Calculated properties

At the r2SCAN+rVV10 level, a surface Si atom (bonded to 3 Co and 2 Si, and to Cl of the adsorbate; 0.1 Å below the adsorbate-free surface's top heavy atom; one of 2 alike) beside intact adsorbed WOCl4 on CoSi₂(111) (bare, Si-Co-Si termination) (adsorption density 0.91 nm⁻²) (remark: partly dissociated, with a bond stretched by over 18%; at best metastable, as a reacted form is lower) shows a minimum Si–Co bond length of 2.27 angstrom, a largest bonded Si–Co distance of 2.32 angstrom, a shortest Si-Si bond distance of 2.53 angstrom, a max. Si-Si bond distance of 2.61 angstrom and a d(Si–Cl_ads) of 2.38 angstrom.